Computed values

Formula & Symmetry & Case & lab value & Method & Result \\
\hline
GeO$_{2}$ & P2/m, #10 & - & GeO2 (phase not stated): formation enthalpy = -580 kJ/mol (298 K) & r²SCAN+rVV10 & formation energy -1.78 eV per atom \\
Tl$_{2}$O & P-3m1, #164 & - & - & r²SCAN+rVV10 & shear modulus 13 GPa; Young's modulus 34 GPa \\
CsZnAs & P6$_{3}$/mmc, #194 & - & - & r²SCAN+rVV10 & volume 30.0 Å³ per atom \\
KNa$_{2}$Ag$_{3}$As$_{2}$ & R-3m, #166 & - & - & r2SCAN meta-GGA & density 4.79 g/cm³; energy above competing phases -14 meV/atom; cohesive energy 2.58 eV/atom \\
RaBa$_{2}$WO$_{6}$ & I4/m, #87 & - & - & r2SCAN meta-GGA & volume 17.4 Å³ per atom \\
Rb$_{2}$Pt$_{2}$Pb & Ibam, #72 & - & - & r2SCAN meta-GGA & volume 36.1 Å³ per atom \\
Li$_{4}$BeN$_{2}$ & R-3m, #166 & - & - & derived from the RPA on formation and cohesion (on PBEsol's orbitals) & formation energy per N atom by the RPA -2.33 eV \\
ReO3-type CaZrF$_{6}$ & - & compare: mixture & - & DFT (PBEsol) & volume in PBEsol 19.26 Å³ per atom; formation energy in PBEsol -3.844 eV per atom \\
KCoMnF7 & Imma & - & - & r²SCAN+U & spin polarisation of a current along its best direction 0.0 %; largest altermagnetic splitting 0.00 eV; mean altermagnetic splitting 0.000 eV; lead of the best altermagnetic order over the best other -13.3 meV per magnetic atom \\
GdRh$_{2}$Zn & Fm-3m, #225 & - & - & r2SCAN meta-GGA & shear modulus 42 GPa \\
ThOsCl & P-3m1, #164 & - & - & r²SCAN+rVV10 & volume 26.3 Å³ per atom \\
ZnV$_{2}$O$_{6}$ & C2/m, #12 & - & ZnV2O6 (C2): density = 4350 kg/m³ & DFT (PBE) & density 3.61 g/cm³; energy above competing phases 20 meV/atom; cohesive energy 5.53 eV/atom \\
RbZn4Sb4 & Cmmm & - & - & r²SCAN+rVV10 & density 5.08 g/cm³; cohesive energy 2.22 eV/atom; states at Fermi level 0.223 per eV per atom \\
Al$_{3}$PSe$_{3}$ & Pc, #7 & - & - & r2SCAN meta-GGA & density 3.51 g/cm³; energy above competing phases 6 meV/atom; cohesive energy 4.03 eV/atom \\
TiBeB$_{2}$ & Cmcm, #63 & - & - & r2SCAN meta-GGA & formation energy -0.79 eV per atom \\
CuSe$_{2}$S$_{7}$ & C2, #5 & - & - & DFT (PBE) & magnetic moment 0.00 μB per atom \\